triclinic Na2Zn11Mo12O48 (space group #1)
functional: AMSET (on r²SCAN's bands)
electron mobility (μe) in the PD: 0.8 cm² V⁻¹ s⁻¹
μh (photodiode): 0.2 cm² V⁻¹ s⁻¹

monoclinic Mg3VO4 (space group #13)
functional: r²SCAN+U
shear elastic modulus: 127 GPa
E-modulus: 306 GPa

monoclinic Pb2As3O6Br (space group #11)
functional: r²SCAN+rVV10
formation enthalpy: -1.4 eV atom⁻¹

Pb2Te3 (space group C2/c), temperature: 600, carriers: holes, doping: 19
functional: r2SCAN
polar optical phonon (POP) fraction of intrinsic hole scattering at 600 K: 93 %
Fröhlich scattering rate for holes in the pristine material at 600 K: 135.0 per ps
hole deformation potential: 1.7 eV
optical dielectric constant (AMSET input): 19.5